Computed values

B3LYP-D4/C-PCM predicts that Si(NH$_2$)$_3$–N(CH$_3$)$_2$ in aqueous solution (pre-attack state, target bond denoted by the dash) has a Si–N_LG distance (LG: leaving group) of 1.728 Å.